According to PBEsol, YAuBi2 (space group P4/nmm, no. 129) has a bulk modulus of 71 GPa.

According to HSE06, Ba2TiSnO6 (space group Fm-3m, no. 225) has a calculated band gap of 4.58 eV.